r2SCAN+rVV10 predicts that the reaction In* + 3 F* + 2 H(Me2amd)(g) → In vacancy + InF(Me2amd)2(g) + 2 HF(g) (Me2amd = N,N'-dimethylacetamidinate) at a top In atom (originally bonded to 3 O and 3 F) on fluorinated bixbyite In2O3(111) with 3.4 F/nm² (in-plane supercell area: 1.78 nm2) (remark: this method missed its lab check on which materials etch) has an overall reaction energy per atom removed of 5.81 eV. r2SCAN+rVV10 predicts that the reaction MoCl5 → MoCl4* + Cl* at a full inhibitor layer of bis(dimethylamino)dimethylsilane (bound by SiMe2(NMe2)2 → SiC4H12N* + C2H6N*; 1.3 per nm²), less one molecule per cell, on clean W(110) (1.48 nm² periodic slab model) has a reacting Mo-Cl distance at the transition state of 2.97 Å, a reacting Mo-W distance at the transition state of 3.92 Å and a reacting Cl-W distance at the transition state of 3.27 Å. r2SCAN meta-GGA predicts that the V_{N}-C_{Si} associate in β-silicon nitride (space group P6_3/m, #176) (charge -2, C1 symmetry, atom: the defect's C, with 2 N and 1 Si as neighbours) (remark: further local modes may be missing) has a largest wavenumber from the one-atom partial Hessian (rest of the lattice frozen) of 871 cm^-1, a middle principal Einstein frequency of the atom with the rest of the lattice held fixed of 793 cm^-1 and a lowest principal Einstein frequency of the atom with the rest of the lattice held fixed of 462 cm^-1. r2SCAN+rVV10 gives the reaction F* + SiMe3(NMe2) → NMe2* + SiMe3F (SiMe3(NMe2) = (dimethylamino)trimethylsilane) on amorphous Al2O3 with a surface F density of 7.2 nm⁻² (1.11 nm² periodic slab model) (remark: one patch of a glass that a learned potential made; other bonds change too; the slab has a lower form) a Si–F separation at the saddle point for the bond that forms of 1.86 Å, a N–Al separation at the saddle point for the bond that forms of 1.85 Å, a Si–N separation at the saddle point for the bond that breaks of 2.51 Å, a F–Al separation at the saddle point for the bond that breaks of 1.79 Å, a lower bound on ν_imag of the transition state of 130 cm^-1 and a ΔE_ZPE of the transition state with respect to the isolated reactants of 0.08 eV. r2SCAN with HSE06 band edges predicts that interstitial Pd in B-Ta2O5 (space group C2/c) (in the growth that favours it most, with chemical potentials relative to the elements of 0 eV for Pd) (remark: a lower state may be missing; an unsure finite-size correction; not checked against measurements) has an E_f(q = +4, E_F = E_VBM) of -6.78 eV. transition-state theory on optB88-vdW//r2SCAN+rVV10 gives the reaction HfCp(NMe2)3 → Hf(C5H5)(NMe2)2* + NMe2* (HfCp(NMe2)3 = (cyclopentadienyl)tris(dimethylamido)hafnium) at a full inhibitor layer of hexanethiol (bound by HexSH → C6H13S* + ½ H2; 5.7 per nm²), less one molecule per cell, on clean Ru(0001) (supercell area 1.57 nm², p_gas = 10 Pa) (remark: not checked against measurements; a structure isn't fully relaxed; from a constrained structure, not a true saddle; the final products' energy is unknown; the inhibitors move aside, over an unknown barrier; with estimated vibrations) a common logarithm of the net per-site reaction rate in s⁻¹ at 150 °C, competition from other reactions ignored of -61.7, a common logarithm of the net per-site reaction rate in s⁻¹ at 250 °C, competition from other reactions ignored of -51.3 and a common logarithm of the net per-site reaction rate in s⁻¹ at 350 °C, competition from other reactions ignored of -44.1. PBE0-D3(BJ)/SMD//B3LYP-D4 gives H3PO4 attack on a TaO(OH)2-OTaO(OH)2 cluster representing Ta2O5 with Ta–O bond rupture in aqueous medium (3 additional explicit H₂O, etchant at 1 mol L⁻¹, path starting with binding of the new group at the metal center) (remark: this method missed its lab check; the change with temperature is unreliable; the metal has fewer neighbors than in many solids, so may react far more easily than its film; the metal may hold too few waters; ωB97M-V's barriers on metals are below measured ones; forms with a further bridge, which can be much lower, were left out) a log10 of the Eyring rate constant per bond (s⁻¹) at 80 °C and 1 M etchant of 4.2 and a log10 of the Eyring rate constant per bond (s⁻¹) at 160 °C and 1 M etchant of 5.7. r2SCAN meta-GGA predicts that amorphous SiOCN with 11% H and one added Ru atom (q = 0, mean over supercells) (remark: the glass is a bond-switching model) has a QTAIM charge of Ru at the start of migration of -0.15 e, a net spin moment at the start of migration of 0.7 Bohr magnetons, a nearest-neighbour distance of Ru in the initial state of migration of 1.88 Å and an initial-state strain energy of the glass matrix for migration of 4.21 eV. transition-state theory on RPBE//r2SCAN+rVV10 predicts that the ligand transfer F* + TiCl4 → Cl* + TiFCl3, which hands Cl to a top La atom (originally bonded to 9 F) on LaF3(0001) (1.33 nm² cell) (remark: r2SCAN+rVV10 missed its lab check on barriers; a higher saddle may lie on the way; other bonds change too; the products lie above the transition state; the saddle may be that of another motion) has a log10 of the pseudo-first-order rate constant in s⁻¹ per free site, from the gas at 1 Torr and 350 °C of -4.7. RPBE gives interstitial He in MnP-type NiSi (space group Pnma) (in the lowest form on its migration path) (remark: not checked against measurements) a relaxation volume ΔV_rel of 7.8 Å³. r2SCAN+rVV10 predicts that the reaction Si2H6(g) → Si2H5* + H* (dissociative adsorption; Si2H5 goes to the Sb atom and H to the Si atom) at the two atoms of one dimer (bare Si and bare Sb) on clean Si(001) 2×1 (2.36 nm² simulation cell) has a zero-point vibrational energy (ZPVE) correction to the adsorption energy of the reactant before it reacts of 0.02 eV. r2SCAN+rVV10//rev-vdW-DF2 gives CH3C adsorbed on the N termination of epsilon-TaN(10-11) (remark: the same calculation in rev-vdW-DF2 missed its lab check) a formation energy relative to CH4(g) and H2(g) of 0.91 eV. r2SCAN+rVV10 predicts that AlMe3 adsorbed on dried amorphous SiO2, with strained, exposed Si and 1.4 free OH per nm² (coverage 0.69 per nm², intact) (remark: partly dissociated, with a bond stretched by over 18%; one small patch, and a learned potential made the glass; the surface is metastable, as it has a lower form; at best metastable, as a reacted form is lower in r2SCAN+rVV10) has a Q_Bader(adsorbate), net of 0.17 e and an adsorption-induced change in vacuum level, ΔE_vac of -0.47 eV. HSE06 hybrid DFT predicts that an O interstitial defect near the Al2O3–GaN(0001) interface (3.1 Å into the amorphous Al2O3 from interface 1, the Ga face, (0001), of GaN against Al2O3, bonded to 2 Al + 1 O at charge 0, bonded to 3 Al at charge -2) (remark: one site in one model; this method missed its lab check) has an A_iso(17O) of the atom with the highest spin population, q = -1 of -54.9 MHz. ωB97M-V//ωB97X-D3(BJ) predicts that gaseous ZrF4(OH2) (name: aquatetrafluorozirconium) has a F 2p AO contribution to the ionized MO (vertical ionization) of 59 %, an O 2p AO contribution to the ionized MO (vertical ionization) of 40 % and an RMS radius of the orbital vacated by vertical ionization of 2.0 Å. harmonic transition-state theory on optB88-vdW//rev-vdW-DF2 predicts that the reaction MoHCp(CO)3* → MoCp(CO)3* + H* on Mo(110) (remark: the same calculation in rev-vdW-DF2 missed its lab check on barriers; it probably has a faster way to split) has a base-10 logarithm of the forward reaction rate constant in s⁻¹ at 200 °C of 13.0, a base-10 logarithm of the forward reaction rate constant in s⁻¹ at 300 °C of 13.1, a base-10 logarithm of the forward reaction rate constant in s⁻¹ at 400 °C of 13.1, a log10 of the reverse rate coefficient in s⁻¹ per surface site at 300 °C, for unit coverages of the reacting species of 3.8 and a log10 of the probability of reaction per surface impingement from the gas at 300 °C of 0.0. HSE06 on r2SCAN geometries gives an O atom (bonded to 2 In and 2 Zn at 1.92 to 2.17 Å) in In-Ga-Zn oxide (amorphous, 2:1:1 metal atomic ratio) (defect-free, melt-quenched sample 3) (remark: such values missed their lab check; a learned potential made the glass) a ¹⁷O C_Q of -0.73 MHz. optB88-vdW//rev-vdW-DF2 gives a HF surface species on C54-TiSi2(131) with Si and Ti in the outermost layer (axis lengths a < b < c) (remark: the same calculation in rev-vdW-DF2 missed its lab check) an adsorption energy, with more negative values meaning stronger binding of -0.82 eV. r2SCAN meta-GGA gives a Si dangling bond (backed by three O) near the interface of SiO2 on the polar faces of 4H-SiC (4.6 Å into the amorphous SiO2 from interface 1, the Si face, (0001), of 4H-SiC against SiO2, total charge 0, reaction: Si• + H2O → Si-OH + H) (remark: one path at one site in one model; a higher saddle may be missing; more than one step, with one saddle converged; not checked against measurements) an apparent activation energy relative to the separated neutral dangling bond and gas-phase H2O of 0.34 eV. RPBE on r2SCAN geometries predicts that interstitially incorporated Ir in amorphous WN (initially placed in the largest voids and relaxed, averaged over sites) (remark: the same calculation in r2SCAN missed its lab check; a learned potential made the glass; the glass settled further at some sites; other atoms move most in some hops; single hops understate the barrier to diffusion) has a smallest single-jump activation barrier of 1.32 eV and a solution energy at the saddle point of the lowest-barrier hop, relative to bulk Ir of 2.38 eV. r2SCAN on r2SCAN+rVV10 geometries predicts that a t-HfO2 (101) slab in vacuum (P42/nmc, 6 cation layers) (Ca one cation layer below the outermost, 1 Ca-for-Hf substitution and 1 missing O per 45 Å² cell, nothing adsorbed, axes of the 3.6 × 3.6 × 5.2 Å cell) (remark: not checked against measurements; the doped film is only metastable) has a solution energy (taking up rock-salt CaO and giving off monoclinic HfO2) of -0.982 eV per Ca and a change in vacuum-level discontinuity on dopant incorporation (surface near the dopants minus remote surface) of -0.89 eV. r2SCAN + a wind-force scattering model gives the jump of one host Si atom into a neighboring Si vacancy in PtSi (space group Pnma) (3.61 Å jump with fractional vector 0, -1, 0) (remark: this method missed its lab check; the crystal distorts easily, so it may depend on the cell; its sign is often wrong in transition metals) an electron-wind coefficient K = Z*_wind ρ for current along the jump (negative for a push along the electron flow) of -146 μΩ-cm. HSE06 hybrid DFT predicts that polar orthorhombic (Pca21) Hf0.5Zr0.5O2 with Pb on 6.25% of the cation sites and compensating vacancies on 3.12% of the O sites (0 GPa, Hf15Zr15Pb2O62 quasirandom supercell, single configuration) (remark: not checked against measurements) has a K_VRH of 184 GPa and an arithmetic mean of the Voigt and Reuss shear moduli of 99 GPa. optB88-vdW//rev-vdW-DF2 predicts that splitting of chemisorbed PH3 into adsorbed PH2 and a hydrogen adatom on Si-terminated CoSi2(111) (remark: not checked against measurements) has a reaction energy E_rxn, non-interacting separate adsorbates of -0.11 eV. HSE06 hybrid DFT gives Hf0.5Zr0.5O2 in the monoclinic P21/c phase with cation-site fractions of 12.5% Gd and 6.25% Ti and a compensating O-site vacancy fraction of 3.12% (0 GPa, Hf13Zr13Gd4Ti2O62 quasirandom supercell, single configuration) a mean static k value at fixed strain of 19.3, a lowest principal low-frequency permittivity at constant strain, electronic plus ionic of 16.1, an intermediate principal static dielectric constant (strain-clamped) of 20.2 and a highest principal component of the static clamped-strain permittivity of 21.7. ωB97M-V//ωB97X-D3(BJ) gives gaseous CrBr (name: chromium monobromide) an energy of the optimised cation relative to the vertically ionised molecule of -0.07 eV. RPBE predicts that gamma titanium aluminide (remark: not checked against measurements) has an electron-phonon coupling constant λ of 0.395, an electron–phonon transport coupling parameter λ_tr for current along a of 0.383, a λ_tr along the c axis of 0.646 and an ω_ln (log-averaged phonon frequency) of 20.9 meV. HSE06 hybrid DFT predicts that tetragonal HfO2:Y,Ta (P42/nmc, 3.12% Y and 3.12% Ta relative to all cations) (0 GPa, Hf30YTaO64 quasirandom supercell, single configuration) (remark: not checked against measurements; the tetragonal cell is distorted, and is tetragonal only on average; the cell is held, and may deform if free) has a direction-averaged optical permittivity of 4.44. transition-state theory on rev-vdW-DF2//r2SCAN+rVV10 gives the reaction O-H* + HfCl4 → O-HfCl3* + HCl at a full inhibitor layer of butanethiol (bound by BuSH + OH* → C4H9S* + H2O; 3.3 per nm²), less one molecule per cell, on amorphous HfO2 surface with an OH density of 6.7 nm⁻² (supercell area 1.19 nm², p_gas = 10 Pa) (remark: not checked against measurements; an unconfirmed saddle; one patch of a glass that a learned potential made; the separated products may be too high; with estimated vibrations) a common logarithm of the net per-site reaction rate in s⁻¹ at 150 °C, competition from other reactions ignored of 3.5, a common logarithm of the net per-site reaction rate in s⁻¹ at 250 °C, competition from other reactions ignored of 4.1 and a common logarithm of the net per-site reaction rate in s⁻¹ at 350 °C, competition from other reactions ignored of 4.1. r2SCAN meta-GGA predicts that an extra H atom in amorphous Ti35Al15N50 (in one cell, at the most stable site, with nearby atoms Ti 1.86, Ti 1.89, Ti 1.89, Ti 1.94 Å away, without zero-point energy) (remark: not checked against measurements; a learned potential made the glass) has a solution energy E_sol at the lowest-energy site (per atom, referenced to H2 gas) of -0.43 eV. r2SCAN+rVV10 gives perovskite SrTiO3 ((110) film clamped to the lattice of BaSnO3, space group Cc, pseudocubic axes a ≤ b) (remark: not checked against measurements; omits the quantum motion that keeps real SrTiO3 non-polar) an average polar displacement of Ti along a of 0.126 Å, an average polar displacement of Ti along b of 0.126 Å and a mean Ti polar displacement along the c axis of 0.194 Å. r2SCAN+rVV10 gives a free-standing (110) film of 10 cation layers cut from zinc blende (F-43m) AlN (hkl for a 4.4 × 4.4 × 4.4 Å cell, 2×2 in-plane cell, +5 H2O per face per 54 Å²) (remark: not checked against measurements) a mean metal–ligand bond length of surface NH species attached to 3 metal centres of 1.88 Å, an average Bader charge on surface NH groups coordinated to 3 metal atoms of -1.62 e, an average M–NH2 bond length for surface NH2 coordinated to 1 cation of 1.81 Å, an average Bader charge of surface NH2 bonded to 1 cation of -0.78 e, an average M–NH3 bond length for surface NH3 coordinated to 1 cation of 2.03 Å and an average Bader charge of surface NH3 bonded to 1 cation of 0.01 e.